Simulation summary

VCu<sub>3</sub> (space group Fm-3m) was studied in HSE06 (remark: without LO-TO splitting), where its top zone-centre optical mode equals 263 cm-1.

ErAgIn (space group P-62m) was studied in MACE-MPA-0 (machine-learned potential) (remark: without LO-TO splitting), where its top zone-centre optical mode equals 145 cm-1.

Within optPBE-vdW, RbBeP (space group P6<sub>3</sub>/mmc) (remark: without LO-TO splitting) is found to have a top zone-centre optical mode of 571 cm-1.

Within PBEsol, Ca2NCl (space group R-3m) (+4.5% shear strain between [1-100] and [11-20]) (remark: without LO-TO splitting) is found to have a top zone-centre optical mode of 438 cm-1.

Co<sub>2</sub>Pt<sub>4</sub>AuNi (space group P4mm) was studied in PET-OMat-S (machine-learned potential) (remark: without LO-TO splitting), where its top zone-centre optical mode equals 234 cm-1.

Al<sub>8</sub>Sn (space group I4/mmm) was studied in HSE06 (remark: without LO-TO splitting), where its top zone-centre optical mode equals 279 cm-1.

Within BEEF-vdW, NpO<sub>2</sub>F<sub>2</sub> (space group R-3m) (+3% uniaxial strain along [11-20], other dimensions held) (remark: without LO-TO splitting) is found to have a top zone-centre optical mode of 969 cm-1.

Mg<sub>2</sub>CuScS<sub>4</sub> (space group I-42m) was studied in MACE-MPA-0 (machine-learned potential) (remark: without LO-TO splitting), where its top zone-centre optical mode equals 328 cm-1.

HgZnSSe (space group P6<sub>3</sub>mc) was studied in Stillinger-Weber (force field) (remark: without LO-TO splitting), where its top zone-centre optical mode equals 409 cm-1.

Within r2SCAN+D3(BJ), C2H6Zn (space group P21/c) (at 2 GPa) (remark: without LO-TO splitting) is found to have a top zone-centre optical mode of 3135 cm-1.

Within PBEsol, Hg7Ag2 (space group P-31m) (remark: without LO-TO splitting) is found to have a top zone-centre optical mode of 93 cm-1.

Within HSE06, Ga<sub>2</sub>AsTe (space group P6<sub>3</sub>/mmc) (remark: without LO-TO splitting) is found to have a top zone-centre optical mode of 190 cm-1.

Within PET-OMAD-S+D3(BJ) (machine-learned potential), Li<sub>2</sub>SnTe<sub>3</sub> (space group Imm2) (remark: without LO-TO splitting) is found to have a top zone-centre optical mode of 391 cm-1.

Within MACE-MPA-0 (machine-learned potential), Lu<sub>2</sub>Si<sub>2</sub>O<sub>7</sub> (space group Fd-3m) (remark: without LO-TO splitting) is found to have a top zone-centre optical mode of 794 cm-1.

Within PET-OMat-S (machine-learned potential), CoPd<sub>5</sub> (space group Cmmm) (remark: without LO-TO splitting) is found to have a top zone-centre optical mode of 211 cm-1.

Co<sub>3</sub>Sn<sub>2</sub>AgIn<sub>2</sub> (space group R3m) was studied in PET-OMat-S (machine-learned potential) (remark: without LO-TO splitting), where its top zone-centre optical mode equals 194 cm-1.